1. monoclinic calcium uranium nitride Ca4UN4 in C2/m: HSE06 theoretical energy band gap 1.18 eV